Calculated properties

When InGa<sub>2</sub>B<sub>2</sub>N<sub>5</sub> (space group P1) is calculated with vdW-DF-cx, the calculated band gap is 1.97 eV. We ran HSE on HfCuSiAs(100) (space group P4/nmm) (7.2-Å-thick slab) and found that its calculated band gap is 0.00 eV. When the (11-20) surface of Mg2Cd3SeTe4 (space group R3m) (9.0 Å film) is calculated with r²SCAN, the calculated band gap is 2.11 eV. When Ca<sub>2</sub>RuH<sub>6</sub>(111) (space group Fm-3m) (4.1-Å-thick slab) is calculated with HSE, the calculated band gap is 3.79 eV.